According to r2SCAN+SOC, a neutral carbon vacancy (V_{C}) (site 1 of 3) in C8 Hf1 Mo4 Ti3 [P2/m] (32-atom simulation cell, with respect to the elemental phases) (remark: doubtful: it includes the strain energy of another functional's geometry) has an E_f of -0.2 eV.
According to DFT (PBEsol), a neutral rubidium vacancy (V_{Rb}) in Na1 P1 Rb2 [P6_3/mmc] (32-atom supercell) has a calculated largest gap near E_F of 0.288 eV and a calculated energy separation between the highest filled and lowest empty states of 0.000 eV.
According to MS0, the (10-10) surface of Y3RuIn3Ge2 [P-62m] (6.3 Å film) has a density of states N(E) averaged over approximately E_F ± 0.2 eV of 0.525 states/eV per atom.
According to HISS+SOC, Ir2AuSi2 [I4/mmm] has a calculated band-gap energy of 0.0 eV.